Calculated properties

Crystal, Symmetry, Case, Functional, Remark, Density of states within about 0.4 eV of the Fermi level [states/eV per atom]
B2 iron monosilicide, -, "titanium incorporated on the silicon sublattice, 1 out of 16", r2SCAN+SOC, "doubtful: the average over energy may be far from the value at the Fermi level itself, and can even change the other way", 0.475
TaW2MoAs6, Cm, "neutral tantalum-on-tungsten antisite defect (6-fold site), 30-atom host supercell", HSE06, -, 0.325